Computed values

diamond cubic Si in Fd3̄m, Nb interstitial (Nbᵢ), charge +2, spin 3/2, about Td symmetry, nucleus: Si with 4 Si at 2.35 to 2.36 Å, 4.54 Å from the atom with the most spin, mean of 12 alike by HSE (remark: sensitive to the k-mesh; the isotropic part lacks core polarization) => isotropic ²⁹Si hyperfine coupling a -1.02 MHz, axial ²⁹Si hyperfine coupling b (A∥ = a + 2b) 0.12 MHz
amorphous In-Ga-Zn-O (In:Ga:Zn = 1:3:6), Zn atom (bonded to 4 O; 3.72 Å from the defect) at interstitial H (charge -1; as H on metal; nearest metals Ga at 1.6 Å, Zn at 2.1 Å, In at 2.7 Å, Zn at 3.2 Å and Ga at 3.3 Å) by r²SCAN (remark: such values missed their lab check; a learned potential made the glass; usually not the lowest form at this charge; includes a lasting rearrangement of the glass) => quadrupole coupling C_Q of ⁶⁷Zn 42.6 MHz, field-gradient asymmetry η 0.24